Calculated properties

bare W(100) surface, one impact of a neutral 25 eV He atom, normal incidence, impact line 0.93 Å from a top W atom and 1.44 Å from another W atom 1.5 Å below the top, slab at 0 K, at peak force on the projectile; r²SCAN molecular dynamics (remark: one trajectory, not a mean); instantaneous force on the projectile 83.4 eV/Å; nearest-neighbour projectile–W separation d_NN 1.04 angstrom; projectile depth d below the host's uppermost atom (d < 0 above it) 1.38 angstrom; kinetic energy E_kin of the bombarding particle 2.23 eV